Simulation summary

Formula; System; Theory; Remark; Result
F⁻-induced Si–N bond scission in Si(NH2)(OH)2-NHSiH3 (a cluster representing silicon nitride) in water; microsolvated by 3 extra waters, 1 mol/L etchant, associative route; PBE0-D3(BJ)/SMD//B3LYP-D4; this method missed its lab check; "ΔG(INT3, adduct) vs. separated reactants at 25 °C 49.8 kJ/mol; Gibbs free energy of the product complex relative to the separated reactants at 25 °C 1.2 kJ/mol"
first intermediate in the aqueous cleavage of the Si-O bond of SiF3-OGe(OH)3 (a cluster model of SiGe's oxide) by H3PO4; "3 further explicit waters, etchant at 1 mol/L, associative path; at this point: adduct"; B3LYP-D4/C-PCM; -; internuclear distance of the scissile Si–O bond to the leaving group 1.651 Å